Calculated properties

We ran DFT (r2SCAN) on MgAg$_{4}$Sn (C2/m) and found that its Drude plasma energy ħΩ_p is 6.37 eV, its rms electron group velocity at E$_{F}$ is 10.8 ×10⁵ m/s, its ρλ is 13.7 ×10⁻¹⁶ Ω m², its lowest free-carrier plasma energy is 5.93 eV, its largest principal value of ω$_{p}$ is 6.71 eV and its ρλ product along the best axis is 12.8 ×10⁻¹⁶ Ω m².

When Ba$_{3}$Au$_{2}$Sn$_{2}$ (C2/m) is calculated with DFT (r2SCAN), the Drude plasma energy ħΩ_p is 2.48 eV, the rms electron group velocity at E$_{F}$ is 3.84 ×10⁵ m/s, the ρλ is 33.1 ×10⁻¹⁶ Ω m², the lowest free-carrier plasma energy is 1.26 eV, the largest principal value of ω$_{p}$ is 3.31 eV and the ρλ product along the best axis is 19.8 ×10⁻¹⁶ Ω m².